First-principles data

According to HSE06, O vacancy in the vicinity of the a-SiO2/a-HfO2 interface (1.2 Å into the a-HfO2 from interface 1) (remark: one site in one model; shallow levels aren't counted; a nearby site is lower; a lower state of another sort isn't counted; a lower structure may be missing) has a stable charge with the Fermi level at the VBM of amorphous HfO2 of 2 e and a stable charge with the Fermi level at the CBM of amorphous HfO2 of 0.00 e.
According to PBE0-D3(BJ)/SMD//B3LYP-D4, the aqueous cleavage of the Ge-Si bond of Ge(OSiH3)(SiH3)2-SiH3 (a cluster model of SiGe under its native oxide) by F⁻ (explicit solvation by 3 further H2O, 1 mol dm⁻³ etchant, by an associative mechanism) (remark: this method missed its lab check; in ωB97M-V/SMD it lies below a neighboring minimum, so is no barrier from that side) has a Gibbs energy of the second transition state relative to the separated reactants (Ge-O forms and Ge-Si breaks, 25 °C) of 143.1 kJ/mol.
According to rev-vdW-DF2//r2SCAN+rVV10, the reaction RuO4 → RuO4* (between the inhibitors) at a full inhibitor layer of benzotriazole (bound by benzotriazole → C6H4N3* + ½ H2; 4.7 per nm²) on Cu (111), bare (cell footprint 1.48 nm²) (remark: not checked against measurements; the adsorbed precursor is ionized, so this holds only at about one per cell; the inhibitors move aside, over an unknown barrier; the top may be a constrained point on the way into the layer) has an activation barrier (from the adsorbed state) of 1.65 eV.
At the r2SCAN on r2SCAN+rVV10 geometries level, a 180° domain wall on the (010) plane of Pca2_1 Hf0.911Si0.089O2 (tetragonal distortion pattern reversed across the wall, polar layers aligned, Pbca-like at the wall, single random configuration of 168 sites) (remark: not checked against measurements) shows a wall energy of 35 mJ/m².
According to r2SCAN+rVV10, a surface Mo atom (bonded to O and 10 Mo, and to S of the adsorbate; 1.1 Å below the adsorbate-free surface's top heavy atom) beside intact adsorbed PhSH on Mo(110) with half a monolayer of O adsorbed at three-fold hollows in a (2×1) pattern (surface coverage 0.89 nm⁻²) has a bond length Mo-O of 2.10 Å, a shortest bond length Mo-Mo of 2.60 Å, a longest bond length Mo-Mo of 3.24 Å and a bond length Mo-S (to the adsorbate) of 2.63 Å.
At the r2SCAN+rVV10 level, a free-standing α-PbO2-type (Pbcn) GeO2(100) slab with 4 cation layers (Miller indices referred to a 4.3 × 5.3 × 4.8 Å cell, clean surface) (remark: not checked against measurements) shows a mean cation Bader charge in cation layer 1 (counted from the surface, mean of both faces) of 2.46 e and a mean cation Bader charge in cation layer 2 (counted from the surface, mean of both faces) of 2.58 e.
At the ωB97M-V//ωB97X-D3(BJ) level, the gas-phase dissociative electron attachment e⁻ + GeH2MeCl → GeHMeCl + H⁻ (remark: not checked against measurements) shows a thermochemical threshold energy at 0 K of 2.73 eV.
At the RPBE//rev-vdW-DF2 level, CHNH2 adsorbed on Al-terminated γ-TiAl(110) (remark: the same calculation in rev-vdW-DF2 missed its lab check) shows a formation energy (against CH4(g), NH3(g) and H2(g)) of 1.88 eV.
At the ωB97X-D3(BJ) level, gaseous GeCl2(OMe) (name: dichloro(methoxo)germanium) shows a zero-point energy of 1.221 eV, a lowest harmonic wavenumber of 64 cm-1 and a highest harmonic wavenumber of 3148 cm-1.
According to r²SCAN, the Co_i defect in α-aluminum(III) oxide (charge +3, atom: O with 1 Co at 1.88 Å and 4 Al at 1.90 to 2.15 Å, 1.9 Å from the defect) has a Bader charge of O (ground state) of -1.49 e and a change in the Bader charge of O (from the perfect crystal) of 0.18 e.
According to r²SCAN, an O atom (neighbours Ga at 1.81 Å (which has 4 O), Ga at 1.90 Å (3 O), Ga at 1.97 Å (5 O); 3.77 Å from the defect) at an O vacancy holding one H (charge 0; as H on metal; the missing O was bonded to 3 Ga; nearest metals Ga at 1.8 Å, Ga at 1.9 Å, Ga at 2.8 Å, Ga at 2.9 Å and Zn at 3.4 Å) in gallium zinc oxide (amorphous, 5 Ga per 1 Zn) (remark: not checked against measurements; a learned potential made the glass; the structure isn't a minimum in HSE06; this form is never the stable one in HSE06) has an isotropic ¹⁷O hyperfine coupling of -82.0 MHz, a principal ¹⁷O hyperfine value (smallest in size) of -66.0 MHz, a principal ¹⁷O hyperfine value (middle in size) of -66.0 MHz and a principal ¹⁷O hyperfine value (largest in size) of -114 MHz.
At the r2SCAN+rVV10 level, an N atom (bonded to 2 H and N, and to Ti of the surface; one of 2 alike) of intact adsorbed N2H4 on clean (100) surface of TiN (surface coverage 0.86 nm⁻²) shows a bond length N-H of 1.02 Å, a bond length N-N of 1.45 Å, a bond length N-Ti (to the surface) of 2.43 Å and a height above the adsorbate-free surface's top heavy atom of 2.2 Å.